Task: estimate the r2SCAN+rVV10 result for a single Cr adatom on freestanding graphene with a divacancy passivated by 4 H atoms, one per edge atom (remark: not checked against measurements; assumes that the spin changes freely; a lower state that displaces an atom of the sheet isn't counted).
Answer: through-sheet diffusion barrier from the deepest site 0.59 eV

Task: estimate the r2SCAN+rVV10 result for layered hexagonal (held flat) AlN with In on 16.7% of the cation sites (clamped to the wurtzite phase's (0001) plane at -2% biaxial strain, one quasi-random Al40In8N48 cell) (remark: the same calculation in HSE06 missed its lab check).
Answer: computed band gap (counting any defect levels) 3.1 eV

Q: What does HSE06 give for Ni diffusing interstitially in ferroelectric orthorhombic HfO₂ (path: the lowest for long-range travel along one line, charge +2) (remark: not checked against measurements)?
A: The activation energy for migration is 2.46 eV and the migration volume (positive if pressure raises the barrier) is -0.4 Å^3.

Q: What does HSE06-D3(BJ)//r2SCAN+rVV10 give for HfI4 adsorbed on a full inhibitor layer of trimethoxy(propyl)silane (bound by Si(nPr)(OMe)3 + H* → SiC5H13O2* + CH4O; 2.8 per nm²) on amorphous SiO2 with 4.1 OH per nm² (1.45 nm² cell) (remark: not checked against measurements; one patch of a glass that a learned potential made; the slab has a lower form)?
A: The E_ads of the molecule (negative = bound) is -0.68 eV.

Task: estimate the r2SCAN result for a free-standing wire, 0.42 nm across and running along [100], of Co1 Si2 [Fm3̄m] (6-atom Co₂Si₄ repeat unit).
Answer: fraction of bulk bonds broken in the ideal cut (bond cutoff 2.76 Å) 50 % and fraction of undercoordinated atoms in the ideal bulk-cut structure 100 %

Q: What does PBEsol give for interstitial H (Hᵢ) in c-BAs (q = -1) (remark: from a small supercell, whose images affect the defect strongly)?
A: The H–As distance (4th to 6th nearest As atoms) is 2.51 Å and the radial spring constant between hydrogen and the 4th to 6th closest arsenic atoms is 0.7 eV/Å².

Q: What does HSE06 (relaxed in HSE06) give for F on O's site in amorphous In-Ga-Zn oxide (In:Ga:Zn = 2:1:1) (at an O site originally bonded to Ga at 1.84 Å, Zn at 1.86 Å, In at 2.14 Å, Fermi level at the conduction band minimum, against ½F2 and ½O2) (remark: a learned potential made the glass; not checked against measurements; one site in one model; includes a lasting rearrangement of the glass)?
A: The ΔEf (charge +1) is -1.25 eV and the ΔEf (charge -1) is 0.48 eV.

Q: What does r2SCAN + Landauer transport give for the Σ57 (871)[-111] symmetric tilt grain boundary in bcc W (remark: this method missed its lab check)?
A: The AR is 1.04 fΩ m², the mean probability of electron backscattering at the interface is 45.6 % and the Landauer–Büttiker conductance per unit area is 0.4404 ×10¹⁵ S/m².